First-principles data

hydroxylated monoclinic HfO2(-111), with 2.3 terminal OH and 2.3 bridging OH per nm², band of the Si-O stretch of O bonded to three Hf and Si (mixed with the Hf-O stretch of O bonded to Hf and Si; one mode per cell) at the reacting site after the step O-H* + Si(nPr)Cl3 → O-Si(nPr)Cl2* + HCl, 1.3 nm² cell by r²SCAN+rVV10 (remark: not checked against measurements; the product may have lower forms) -> infrared intensity I⊥ (per cell, field perpendicular to the surface plane) 76 km/mol